Relaxed structures from a DFT study of the C vacancy at the C core of the basal 90° Shockley partial in SiC (P63mc)

They can include metastable forms and reference structures, such as a clean host or a free molecule. Learned potentials proposed many of the starting structures, and made any amorphous part.

The defect in the dipole's cell (C447Si448, charge +1, net moment 1 μB), relaxed in r2SCAN:
895
Lattice="19.5304 -20.1947 -1.4829 17.7455 20.1947 1.5496 0 0 12.3107" pbc="T T T"
Si 5.275 -2.283 -0.054
C 19.103 -17.972 -0.026
Si 20.905 -17.351 -0.025
C 20.986 -15.457 -0.005
C 15.69 -15.422 -0.009
Si 17.466 -14.8 -0.003
Si 22.781 -14.837 0
C 17.499 -12.907 0.016
C 22.817 -12.93 0.023
Si 15.738 -12.27 0.017
Si 21.044 -12.292 0.023
Si 26.391 -12.328 0.041
C 10.427 -10.405 0.024
C 15.734 -10.392 0.033
C 21.052 -10.395 0.04
C 26.399 -10.407 0.049
Si 13.961 -9.769 0.032
Si 19.273 -9.761 0.04
Si 24.619 -9.758 0.048
C 8.645 -7.94 0.011
C 13.937 -7.89 0.046
Si 10.411 -7.33 0.031
C 10.396 -5.472 0.048
C 31.809 -5.319 0.031
Si 6.916 -4.862 -0.007
Si 28.177 -4.585 0.038
C 6.958 -3.006 -0.015
C 33.73 -2.812 0
C 28.169 -2.604 0.005
Si 31.966 -2.154 -0.014
C 19.25 -7.864 0.057
C 24.615 -7.837 0.062
C 29.971 -7.83 0.051
Si 15.693 -7.253 0.055
Si 21.022 -7.234 0.062
Si 26.397 -7.187 0.064
C 15.639 -5.369 0.075
C 20.968 -5.341 0.081
C 26.382 -5.261 0.077
Si 12.128 -4.799 0.076
Si 17.387 -4.725 0.081
Si 22.736 -4.697 0.089
C 12.063 -2.916 0.115
C 17.27 -2.832 0.1
C 22.624 -2.8 0.114
Si 15.468 -2.215 0.105
Si 20.794 -2.189 0.108
Si 26.228 -2.082 0.129
C 15.234 -0.331 0.125
C 20.587 -0.304 0.123
Si 18.773 0.324 0.112
Si 10.299 -2.371 0.15
Si 13.392 0.279 0.158
Si 24.053 0.372 0.19
C 25.846 -0.223 0.296
C 9.83 -0.549 0.405
C 8.264 -0.584 1.131
C 29.625 -0.196 1.317
C 2.889 -0.326 1.445
Si 4.702 0.283 1.415
Si 31.415 0.389 1.439
C 4.926 2.169 1.446
Si 6.773 2.729 1.433
Si 18.249 -17.333 1.517
C 23.659 -15.48 1.537
C 18.33 -15.442 1.534
Si 14.835 -14.771 1.532
Si 20.115 -14.816 1.539
Si 7.764 -7.348 1.548
C 7.774 -5.496 1.538
C 4.401 -2.893 1.488
C 30.995 -2.76 1.536
Si 7.869 -2.413 1.485
Si 2.686 -2.22 1.478
Si 34.664 -2.187 1.535
Si 29.208 -2.056 1.506
C 34.874 -0.292 1.5
Si 36.68 0.331 1.513
C 31.589 2.277 1.506
Si 33.365 2.885 1.52
Si 28.167 3.03 1.533
C 6.824 4.649 1.486
C 28.18 4.875 1.545
Si 29.95 5.46 1.544
C 8.637 7.207 1.548
C 12.206 9.775 1.547
Si 10.429 10.431 1.541
C 15.797 12.309 1.532
C 21.094 12.281 1.541
Si 17.581 12.93 1.532
Si 22.864 12.885 1.546
Si 12.24 12.97 1.529
C 17.637 14.823 1.514
C 22.893 14.756 1.529
Si 19.428 15.448 1.512
Si 14.096 15.482 1.509
C 19.543 17.345 1.485
Si 17.802 17.993 1.481
C 25.491 -12.959 1.573
C 14.856 -12.889 1.552
C 20.153 -12.917 1.558
Si 13.092 -12.262 1.553
Si 18.385 -12.283 1.558
Si 23.715 -12.306 1.568
C 13.086 -10.396 1.567
C 18.388 -10.394 1.575
C 23.726 -10.398 1.583
Si 11.311 -9.792 1.564
Si 16.613 -9.761 1.575
Si 21.943 -9.761 1.582
Si 27.29 -9.758 1.592
C 11.295 -7.929 1.571
C 16.586 -7.872 1.591
C 21.927 -7.855 1.599
C 27.294 -7.826 1.599
Si 13.049 -7.287 1.587
Si 18.35 -7.242 1.598
Si 23.705 -7.217 1.604
Si 29.077 -7.179 1.589
C 13.011 -5.414 1.609
C 18.292 -5.354 1.616
C 23.664 -5.314 1.622
C 29.09 -5.24 1.577
Si 9.536 -4.908 1.602
Si 14.746 -4.746 1.618
Si 20.051 -4.715 1.623
Si 25.443 -4.653 1.627
Si 30.922 -4.665 1.567
C 14.644 -2.854 1.644
C 19.934 -2.821 1.643
Si 18.122 -2.201 1.64
C 17.919 -0.315 1.649
C 10.509 2.086 1.626
C 15.942 2.202 1.631
C 21.253 2.23 1.636
C 26.433 2.392 1.636
Si 12.304 2.769 1.626
Si 17.704 2.837 1.627
Si 22.987 2.881 1.639
C 12.24 4.67 1.591
C 17.619 4.726 1.603
C 22.925 4.763 1.607
Si 8.628 5.271 1.55
Si 14.023 5.331 1.593
Si 19.382 5.366 1.602
Si 24.664 5.439 1.595
C 13.994 7.238 1.573
C 19.342 7.258 1.581
C 24.645 7.307 1.578
C 29.954 7.328 1.561
Si 12.205 7.859 1.563
Si 17.56 7.88 1.576
Si 22.87 7.9 1.579
Si 28.181 7.933 1.565
C 17.55 9.77 1.557
C 22.856 9.77 1.565
Si 15.776 10.406 1.55
Si 21.087 10.397 1.559
Si 26.397 10.392 1.569
C 9.549 -3.08 1.659
C 25.351 -2.75 1.661
Si 12.857 -2.255 1.662
Si 23.486 -2.161 1.66
C 12.555 -0.375 1.73
C 23.221 -0.281 1.708
Si 16.098 0.31 1.655
Si 21.42 0.339 1.669
Si 10.68 0.193 1.845
Si 26.624 0.547 1.878
Si 7.472 0.198 2.752
Si 28.831 0.552 2.813
C 5.599 -0.369 2.902
C 6.994 -2.99 3.025
Si 5.316 -2.262 3
C 32.234 -0.264 2.99
Si 2.053 0.318 2.988
Si 34.035 0.35 3.034
C 7.684 2.093 2.966
C 2.237 2.208 2.998
C 29.01 2.397 3.047
Si 4.054 2.819 2.992
Si 30.77 2.95 3.05
Si 5.934 5.316 3.031
Si 16.773 15.463 3.049
C 16.887 17.362 3.027
C 19.102 -17.971 3.057
Si 20.906 -17.35 3.06
C 20.987 -15.456 3.077
C 15.689 -15.422 3.068
Si 17.465 -14.8 3.074
Si 22.783 -14.837 3.083
C 17.499 -12.907 3.093
C 22.818 -12.93 3.103
Si 15.738 -12.271 3.094
Si 21.044 -12.292 3.101
Si 26.391 -12.328 3.122
C 10.429 -10.407 3.102
C 15.735 -10.393 3.11
C 21.052 -10.395 3.117
C 26.398 -10.407 3.128
Si 13.962 -9.771 3.11
Si 19.272 -9.761 3.117
Si 24.619 -9.757 3.126
C 8.646 -7.948 3.091
C 13.937 -7.894 3.125
C 19.249 -7.864 3.134
C 24.614 -7.837 3.14
C 29.971 -7.829 3.128
Si 10.417 -7.349 3.116
Si 15.693 -7.254 3.133
Si 21.021 -7.235 3.14
Si 26.397 -7.187 3.141
C 10.408 -5.502 3.137
C 31.808 -5.319 3.108
Si 6.925 -4.859 3.063
Si 28.176 -4.584 3.113
C 33.73 -2.812 3.08
C 28.166 -2.604 3.08
Si 31.965 -2.153 3.062
C 34.206 2.24 3.057
Si 9.547 2.687 3.122
C 9.53 4.62 3.107
C 14.94 4.71 3.137
C 20.28 4.738 3.145
C 25.547 4.837 3.134
C 30.813 4.821 3.076
Si 11.323 5.293 3.121
Si 16.713 5.354 3.137
Si 22.032 5.386 3.141
Si 27.301 5.476 3.092
C 11.312 7.217 3.104
C 16.674 7.252 3.117
C 21.999 7.27 3.121
C 27.296 7.334 3.102
Si 9.531 7.857 3.088
Si 14.887 7.872 3.109
Si 20.221 7.885 3.118
Si 25.521 7.921 3.114
C 9.537 9.782 3.08
C 14.882 9.772 3.092
C 20.207 9.767 3.101
C 25.511 9.779 3.109
Si 13.105 10.413 3.084
Si 18.436 10.403 3.094
Si 23.736 10.389 3.103
C 13.124 12.327 3.07
C 18.452 12.297 3.075
C 23.736 12.259 3.088
Si 14.917 12.942 3.068
Si 20.227 12.914 3.076
C 14.97 14.84 3.051
C 20.276 14.801 3.059
Si 22.054 15.41 3.062
C 15.641 -5.371 3.153
C 20.967 -5.341 3.159
C 26.381 -5.262 3.155
Si 12.135 -4.813 3.155
Si 17.39 -4.726 3.159
Si 22.735 -4.698 3.166
C 12.08 -2.929 3.194
C 17.277 -2.833 3.179
C 22.62 -2.801 3.194
Si 10.316 -2.403 3.221
Si 15.479 -2.216 3.184
Si 20.791 -2.189 3.186
Si 26.224 -2.082 3.202
C 15.254 -0.332 3.204
C 20.579 -0.304 3.202
Si 13.423 0.28 3.24
Si 18.77 0.323 3.189
C 13.25 2.172 3.174
C 18.61 2.215 3.169
C 23.869 2.261 3.183
Si 15.024 2.819 3.165
Si 20.359 2.853 3.17
Si 25.567 2.978 3.167
Si 24.042 0.371 3.26
C 25.836 -0.223 3.365
C 9.89 -0.57 3.493
C 8.307 -0.562 4.166
C 29.616 -0.198 4.386
C 4.426 -2.879 4.549
Si 7.887 -2.39 4.531
Si 2.704 -2.217 4.548
C 2.926 -0.322 4.511
Si 4.757 0.287 4.471
Si 31.406 0.39 4.508
C 4.942 2.176 4.521
Si 6.783 2.762 4.517
C 17.988 19.889 4.543
Si 18.246 -17.332 4.595
C 18.328 -15.441 4.612
Si 14.835 -14.771 4.609
Si 20.113 -14.815 4.617
C 14.856 -12.89 4.63
C 20.152 -12.916 4.636
Si 13.093 -12.264 4.63
Si 18.384 -12.283 4.636
Si 23.717 -12.307 4.648
C 13.087 -10.399 4.646
Si 11.312 -9.797 4.645
Si 7.764 -7.347 4.625
C 7.776 -5.494 4.612
Si 30.92 -4.665 4.643
C 30.991 -2.761 4.612
Si 34.661 -2.187 4.615
Si 29.204 -2.059 4.579
C 34.865 -0.291 4.586
Si 36.678 0.333 4.6
C 31.585 2.276 4.582
Si 33.362 2.886 4.595
Si 28.167 3.031 4.6
C 6.826 4.668 4.57
C 28.18 4.875 4.621
Si 8.632 5.283 4.629
Si 29.95 5.46 4.618
C 8.639 7.214 4.627
C 29.955 7.327 4.638
Si 12.207 7.863 4.641
Si 28.182 7.931 4.642
C 12.207 9.777 4.625
C 17.55 9.771 4.635
C 22.856 9.768 4.644
Si 10.429 10.432 4.618
Si 15.776 10.407 4.628
Si 21.087 10.397 4.637
Si 26.397 10.386 4.648
C 15.796 12.309 4.611
C 21.095 12.281 4.619
Si 17.58 12.93 4.611
Si 22.867 12.884 4.623
Si 12.24 12.97 4.607
C 17.635 14.823 4.593
C 22.9 14.757 4.605
Si 19.425 15.448 4.593
Si 14.095 15.483 4.587
C 19.535 17.345 4.571
Si 17.797 17.993 4.565
C 25.494 -12.962 4.657
C 18.388 -10.394 4.653
C 23.726 -10.399 4.661
Si 16.613 -9.762 4.653
Si 21.943 -9.761 4.66
Si 27.29 -9.757 4.67
C 11.299 -7.938 4.656
C 16.585 -7.872 4.67
C 21.927 -7.855 4.676
C 27.294 -7.826 4.677
Si 13.051 -7.292 4.667
Si 18.35 -7.243 4.676
Si 23.705 -7.217 4.681
Si 29.077 -7.179 4.666
C 13.017 -5.42 4.689
C 18.293 -5.354 4.695
C 23.663 -5.315 4.7
C 29.089 -5.241 4.654
Si 9.538 -4.913 4.678
Si 14.75 -4.749 4.697
Si 20.052 -4.716 4.702
Si 25.442 -4.655 4.703
C 9.556 -3.085 4.731
C 14.654 -2.857 4.722
C 19.935 -2.821 4.723
C 25.35 -2.75 4.738
Si 12.871 -2.257 4.738
Si 18.125 -2.202 4.72
Si 23.484 -2.163 4.737
C 17.928 -0.316 4.729
Si 16.115 0.311 4.734
Si 21.415 0.339 4.747
C 10.521 2.085 4.699
C 15.947 2.203 4.707
C 21.252 2.23 4.715
C 26.431 2.395 4.707
Si 12.313 2.772 4.701
Si 17.706 2.839 4.704
Si 22.986 2.881 4.713
C 12.244 4.674 4.668
C 17.621 4.727 4.68
C 22.925 4.763 4.685
Si 14.026 5.333 4.67
Si 19.382 5.367 4.679
Si 24.664 5.438 4.671
C 13.995 7.24 4.651
C 19.343 7.258 4.66
C 24.646 7.305 4.657
Si 17.561 7.88 4.653
Si 22.87 7.898 4.658
C 12.588 -0.374 4.807
C 23.218 -0.281 4.785
Si 10.717 0.184 4.925
Si 26.613 0.55 4.928
Si 7.503 0.212 5.806
Si 28.816 0.558 5.864
C 5.636 -0.364 5.973
C 7.702 2.101 6.039
C 19.102 -17.971 6.131
Si 20.907 -17.35 6.133
C 15.686 -15.421 6.147
Si 6.93 -4.848 6.136
C 7.004 -2.977 6.084
Si 5.33 -2.253 6.069
Si 31.954 -2.156 6.14
C 32.202 -0.262 6.075
Si 2.09 0.316 6.066
Si 34.024 0.353 6.117
C 2.25 2.207 6.077
C 34.199 2.241 6.136
C 29.008 2.396 6.119
Si 4.072 2.811 6.075
Si 30.768 2.952 6.122
C 4.135 4.71 6.102
Si 5.942 5.309 6.12
C 13.124 12.329 6.148
Si 14.917 12.943 6.147
C 14.97 14.841 6.13
C 20.283 14.805 6.135
Si 22.063 15.42 6.135
Si 16.773 15.464 6.129
C 16.884 17.363 6.109
C 20.986 -15.456 6.152
Si 17.464 -14.799 6.153
Si 22.783 -14.838 6.159
C 17.498 -12.907 6.171
C 22.817 -12.931 6.181
Si 15.737 -12.271 6.172
Si 21.044 -12.292 6.179
Si 26.392 -12.326 6.2
C 10.428 -10.406 6.182
C 15.734 -10.393 6.189
C 21.053 -10.395 6.195
C 26.399 -10.406 6.206
Si 13.961 -9.771 6.189
Si 19.273 -9.761 6.195
Si 24.619 -9.758 6.204
C 8.644 -7.941 6.171
C 13.937 -7.892 6.206
C 19.249 -7.864 6.212
C 24.614 -7.838 6.217
C 29.971 -7.829 6.206
Si 10.417 -7.347 6.195
Si 15.694 -7.255 6.212
Si 21.021 -7.235 6.218
Si 26.396 -7.188 6.219
C 10.409 -5.5 6.215
C 15.641 -5.372 6.234
C 20.967 -5.341 6.237
C 26.38 -5.263 6.232
C 31.806 -5.317 6.186
Si 12.139 -4.814 6.231
Si 17.39 -4.727 6.238
Si 22.736 -4.698 6.245
Si 28.174 -4.59 6.189
C 33.722 -2.809 6.158
C 28.162 -2.61 6.156
C 13.263 2.177 6.247
C 18.611 2.215 6.249
Si 9.565 2.698 6.193
Si 15.031 2.823 6.241
Si 20.359 2.853 6.248
Si 25.569 2.979 6.237
C 9.538 4.628 6.181
C 14.945 4.714 6.214
C 20.28 4.738 6.224
C 25.55 4.835 6.213
C 30.812 4.821 6.153
Si 11.329 5.3 6.197
Si 16.716 5.356 6.214
Si 22.032 5.386 6.22
Si 27.303 5.475 6.17
C 11.315 7.222 6.181
C 16.676 7.254 6.195
C 21.999 7.269 6.2
C 27.298 7.332 6.18
Si 9.533 7.861 6.166
Si 14.888 7.875 6.187
Si 20.221 7.885 6.196
Si 25.521 7.919 6.193
C 9.537 9.784 6.158
C 14.883 9.774 6.169
C 20.207 9.768 6.179
C 25.512 9.778 6.188
Si 13.105 10.415 6.162
Si 18.437 10.404 6.172
Si 23.737 10.389 6.181
C 18.454 12.299 6.153
C 23.737 12.26 6.166
Si 20.231 12.917 6.154
C 12.091 -2.934 6.267
C 17.279 -2.834 6.258
C 22.623 -2.801 6.274
Si 10.333 -2.406 6.285
Si 15.483 -2.217 6.264
Si 20.792 -2.19 6.266
Si 26.225 -2.094 6.277
C 15.275 -0.331 6.279
C 20.583 -0.304 6.285
Si 13.459 0.285 6.307
Si 18.771 0.323 6.271
Si 24.034 0.376 6.331
C 23.871 2.263 6.261
C 25.842 -0.225 6.43
C 9.935 -0.575 6.544
C 8.389 -0.561 7.173
C 29.529 -0.194 7.478
C 4.444 -2.875 7.626
Si 7.894 -2.37 7.588
Si 2.72 -2.215 7.627
C 2.965 -0.323 7.597
Si 4.835 0.277 7.574
Si 31.399 0.406 7.599
C 4.968 2.167 7.607
Si 6.817 2.716 7.611
C 19.551 17.349 7.646
Si 17.808 17.994 7.641
C 18.01 19.89 7.618
Si 18.247 -17.332 7.67
C 18.328 -15.441 7.688
Si 14.835 -14.77 7.689
Si 20.113 -14.815 7.693
C 25.493 -12.963 7.731
C 14.855 -12.889 7.708
C 20.151 -12.916 7.713
Si 13.091 -12.262 7.709
Si 18.384 -12.282 7.714
Si 23.717 -12.308 7.724
C 13.085 -10.397 7.724
C 18.388 -10.394 7.73
C 23.727 -10.399 7.738
Si 11.311 -9.792 7.725
Si 16.613 -9.761 7.731
Si 21.943 -9.761 7.738
Si 27.291 -9.757 7.748
C 11.296 -7.928 7.739
C 16.586 -7.872 7.748
Si 7.762 -7.333 7.705
Si 13.049 -7.285 7.749
Si 29.077 -7.181 7.743
C 7.773 -5.472 7.694
C 29.088 -5.242 7.732
Si 30.917 -4.664 7.721
C 30.982 -2.753 7.691
Si 34.663 -2.186 7.689
Si 29.185 -2.076 7.664
C 34.869 -0.291 7.654
Si 36.682 0.333 7.668
C 31.575 2.283 7.662
Si 33.361 2.889 7.675
Si 28.174 3.026 7.676
C 6.842 4.641 7.66
C 12.253 4.684 7.744
C 28.18 4.868 7.7
Si 8.639 5.282 7.707
Si 14.032 5.338 7.747
Si 29.95 5.459 7.697
C 8.64 7.214 7.704
C 13.998 7.244 7.728
C 19.343 7.259 7.738
C 24.646 7.304 7.735
C 29.954 7.325 7.717
Si 12.209 7.866 7.718
Si 17.561 7.881 7.732
Si 22.87 7.899 7.736
Si 28.181 7.932 7.721
C 12.208 9.779 7.703
C 17.551 9.772 7.714
C 22.857 9.769 7.723
Si 10.43 10.433 7.696
Si 15.776 10.408 7.706
Si 21.088 10.399 7.715
Si 26.396 10.39 7.727
C 15.798 12.31 7.689
C 21.098 12.284 7.696
Si 17.583 12.931 7.688
Si 22.869 12.89 7.699
Si 12.239 12.971 7.685
C 17.64 14.825 7.671
C 22.905 14.765 7.68
Si 14.093 15.484 7.664
Si 19.433 15.452 7.67
C 21.928 -7.855 7.754
C 27.294 -7.826 7.754
Si 18.351 -7.243 7.754
Si 23.706 -7.217 7.759
C 13.011 -5.411 7.773
C 18.293 -5.354 7.774
C 23.665 -5.314 7.778
Si 9.538 -4.899 7.752
Si 14.748 -4.747 7.777
Si 20.052 -4.716 7.78
Si 25.444 -4.655 7.782
C 9.551 -3.075 7.792
C 14.65 -2.856 7.803
C 19.935 -2.822 7.802
C 25.358 -2.748 7.819
Si 12.867 -2.254 7.814
Si 18.124 -2.202 7.8
Si 23.489 -2.164 7.817
C 17.925 -0.316 7.812
Si 16.109 0.311 7.819
Si 21.422 0.34 7.828
C 10.548 2.107 7.761
C 15.945 2.204 7.789
C 21.257 2.23 7.793
C 26.439 2.385 7.785
Si 12.328 2.786 7.772
Si 17.706 2.839 7.784
Si 22.989 2.884 7.793
C 17.62 4.727 7.759
C 22.926 4.763 7.763
Si 19.382 5.367 7.758
Si 24.666 5.437 7.751
C 12.631 -0.368 7.859
C 23.238 -0.279 7.868
Si 10.808 0.211 7.94
Si 26.56 0.557 7.97
Si 7.97 0.14 8.936
Si 28.898 0.569 9.032
C 5.71 -0.384 9.094
C 32.216 -0.261 9.142
Si 2.079 0.315 9.127
C 7.787 2.054 9.149
C 2.248 2.207 9.148
Si 4.071 2.81 9.144
C 19.103 -17.972 9.206
Si 20.906 -17.351 9.206
C 20.986 -15.457 9.228
C 15.689 -15.421 9.224
Si 17.465 -14.799 9.23
Si 22.782 -14.838 9.233
C 17.499 -12.907 9.249
Si 15.737 -12.27 9.25
C 8.644 -7.936 9.247
Si 6.948 -4.81 9.229
C 7.042 -2.903 9.196
C 33.725 -2.81 9.233
C 28.171 -2.618 9.241
Si 5.338 -2.239 9.158
Si 31.958 -2.154 9.217
Si 34.032 0.353 9.186
C 34.2 2.241 9.211
C 29 2.397 9.21
Si 30.774 2.956 9.212
C 4.134 4.709 9.175
C 30.809 4.821 9.234
Si 5.942 5.307 9.192
Si 27.304 5.475 9.25
Si 9.534 7.859 9.245
C 9.537 9.783 9.236
C 14.883 9.774 9.248
Si 13.105 10.415 9.241
Si 18.438 10.405 9.25
C 13.124 12.328 9.226
C 18.457 12.301 9.231
C 23.738 12.267 9.243
Si 14.918 12.944 9.224
Si 20.234 12.92 9.231
C 14.97 14.842 9.206
C 20.29 14.808 9.212
Si 22.072 15.427 9.212
Si 16.774 15.464 9.205
C 16.886 17.363 9.182
C 22.816 -12.931 9.256
Si 21.044 -12.292 9.256
Si 26.392 -12.328 9.276
C 10.427 -10.405 9.259
C 15.734 -10.392 9.266
C 21.053 -10.395 9.273
C 26.399 -10.407 9.283
Si 13.961 -9.769 9.267
Si 19.273 -9.761 9.273
Si 24.62 -9.758 9.281
C 13.938 -7.891 9.283
C 19.25 -7.864 9.29
C 24.614 -7.838 9.295
C 29.971 -7.829 9.284
Si 10.412 -7.329 9.278
Si 15.694 -7.253 9.29
Si 21.022 -7.235 9.296
Si 26.397 -7.189 9.297
C 10.394 -5.472 9.302
C 15.64 -5.37 9.312
C 20.968 -5.341 9.315
C 26.382 -5.263 9.311
C 31.807 -5.316 9.262
Si 12.12 -4.788 9.308
Si 17.389 -4.726 9.316
Si 22.736 -4.698 9.323
Si 28.178 -4.594 9.272
C 12.04 -2.897 9.342
C 17.274 -2.833 9.337
Si 10.263 -2.32 9.337
Si 15.476 -2.215 9.344
Si 20.793 -2.19 9.343
Si 18.772 0.324 9.35
C 13.252 2.176 9.332
C 18.612 2.216 9.327
C 23.878 2.265 9.338
Si 9.599 2.719 9.273
Si 15.026 2.821 9.323
Si 20.36 2.854 9.327
Si 25.577 2.977 9.336
C 9.55 4.638 9.258
C 14.942 4.713 9.293
C 20.281 4.739 9.301
C 25.552 4.833 9.289
Si 11.336 5.305 9.275
Si 16.714 5.355 9.293
Si 22.033 5.386 9.298
C 11.318 7.224 9.258
C 16.675 7.253 9.273
C 21.999 7.27 9.278
C 27.297 7.333 9.258
Si 14.888 7.874 9.266
Si 20.221 7.887 9.274
Si 25.521 7.921 9.27
C 20.209 9.77 9.257
C 25.511 9.781 9.266
Si 23.738 10.394 9.259
C 22.624 -2.801 9.35
Si 26.248 -2.1 9.359
C 9.871 -0.45 9.441
C 15.254 -0.33 9.368
C 20.585 -0.304 9.361
Si 13.425 0.284 9.399
Si 24.06 0.385 9.412
C 25.93 -0.218 9.52
C 29.618 -0.2 10.564
Si 4.765 0.271 10.612
Si 18.249 -17.333 10.748
C 4.427 -2.887 10.701
Si 2.705 -2.22 10.697
Si 29.207 -2.069 10.744
C 2.925 -0.327 10.655
C 34.871 -0.292 10.728
Si 36.682 0.332 10.741
Si 31.423 0.394 10.68
C 4.953 2.162 10.671
C 31.585 2.279 10.741
Si 6.807 2.713 10.67
C 6.835 4.639 10.723
C 17.64 14.824 10.746
Si 19.431 15.45 10.744
Si 14.094 15.484 10.741
C 19.549 17.345 10.716
Si 17.807 17.994 10.713
C 18.004 19.889 10.686
C 23.661 -15.485 10.767
C 18.329 -15.442 10.766
Si 14.836 -14.769 10.767
Si 20.114 -14.816 10.77
C 25.492 -12.963 10.806
C 14.856 -12.888 10.786
C 20.152 -12.917 10.79
Si 13.092 -12.261 10.787
Si 18.385 -12.283 10.791
Si 23.716 -12.307 10.8
C 13.085 -10.396 10.801
C 18.388 -10.394 10.808
C 23.726 -10.399 10.816
Si 11.311 -9.791 10.8
Si 16.613 -9.761 10.808
Si 21.943 -9.761 10.815
Si 27.291 -9.758 10.825
C 11.296 -7.928 10.81
C 16.586 -7.872 10.825
C 21.928 -7.855 10.832
C 27.294 -7.826 10.832
Si 7.766 -7.331 10.78
Si 13.048 -7.281 10.821
Si 18.351 -7.242 10.831
Si 23.706 -7.217 10.837
Si 29.078 -7.181 10.823
C 7.774 -5.47 10.774
C 13.007 -5.405 10.842
C 29.091 -5.243 10.812
Si 9.516 -4.844 10.831
Si 30.922 -4.666 10.8
C 30.994 -2.761 10.77
Si 7.797 -2.275 10.81
Si 34.664 -2.187 10.766
Si 33.365 2.888 10.754
Si 28.166 3.034 10.778
C 12.244 4.674 10.824
C 17.62 4.727 10.837
C 22.927 4.763 10.84
C 28.181 4.875 10.779
Si 8.634 5.273 10.783
Si 14.026 5.333 10.827
Si 19.382 5.367 10.835
Si 24.666 5.437 10.829
Si 29.95 5.462 10.78
C 8.639 7.209 10.782
C 13.995 7.24 10.806
C 19.342 7.259 10.815
C 24.646 7.305 10.811
C 29.954 7.328 10.795
Si 12.207 7.862 10.798
Si 17.56 7.881 10.809
Si 22.87 7.9 10.813
Si 28.18 7.933 10.799
C 12.207 9.777 10.782
C 17.551 9.771 10.791
C 22.858 9.771 10.8
Si 10.429 10.432 10.775
Si 15.776 10.407 10.784
Si 21.091 10.402 10.792
Si 26.396 10.394 10.803
C 15.798 12.31 10.766
C 21.103 12.29 10.774
Si 17.582 12.931 10.765
Si 22.876 12.901 10.777
Si 12.239 12.971 10.762
C 22.919 14.783 10.759
C 18.293 -5.354 10.851
C 23.666 -5.314 10.855
Si 14.743 -4.743 10.851
Si 20.052 -4.716 10.857
Si 25.445 -4.653 10.86
C 9.503 -2.966 10.887
C 14.633 -2.851 10.875
C 19.934 -2.821 10.878
C 25.359 -2.746 10.892
Si 12.839 -2.248 10.888
Si 18.122 -2.201 10.876
Si 23.493 -2.164 10.891
C 12.518 -0.372 10.948
C 17.921 -0.315 10.889
C 23.249 -0.281 10.936
Si 16.103 0.311 10.897
Si 21.428 0.341 10.899
C 10.52 2.103 10.855
C 15.943 2.204 10.867
C 21.257 2.23 10.869
C 26.436 2.392 10.876
Si 12.312 2.772 10.861
Si 17.704 2.839 10.861
Si 22.99 2.882 10.875
Si 10.611 0.203 11.01
Si 26.64 0.555 11.135
Si 7.322 0.044 12.028
Si 28.841 0.557 12.073
C 5.498 -0.395 12.184
C 32.236 -0.264 12.224
Si 2.067 0.313 12.205
C 7.676 2.014 12.184
C 2.243 2.205 12.223
Si 4.063 2.812 12.216
Si 34.038 0.351 12.266
C 34.205 2.24 12.289
C 29.014 2.401 12.286
Si 30.773 2.953 12.29
C 9.524 4.606 12.339
C 30.814 4.823 12.311
Si 5.938 5.309 12.261
Si 27.301 5.477 12.329
C 11.311 7.213 12.336
C 27.296 7.335 12.335
Si 9.531 7.856 12.322
Si 14.886 7.872 12.343
Si 25.521 7.922 12.347
C 9.537 9.781 12.313
C 14.882 9.772 12.325
C 20.208 9.769 12.332
C 25.511 9.782 12.342
Si 13.105 10.414 12.318
Si 18.437 10.404 12.327
Si 23.738 10.395 12.336
C 13.124 12.328 12.303
C 18.455 12.299 12.307
C 23.74 12.269 12.321
Si 14.917 12.943 12.301
Si 20.231 12.918 12.309
C 14.97 14.841 12.283
C 20.283 14.804 12.289
Si 22.063 15.419 12.289
Si 16.774 15.464 12.281
C 16.887 17.362 12.257
C 13.246 2.172 12.41
C 18.611 2.216 12.403
C 23.871 2.261 12.418
Si 9.538 2.662 12.352
Si 15.021 2.817 12.4
Si 20.36 2.853 12.404
Si 25.569 2.979 12.411
C 14.939 4.709 12.371
C 20.281 4.738 12.378
C 25.548 4.837 12.369
Si 11.32 5.287 12.354
Si 16.712 5.353 12.37
Si 22.032 5.386 12.375
C 16.674 7.252 12.35
C 21.999 7.27 12.354
Si 20.221 7.886 12.35
C 17.997 19.888 13.764
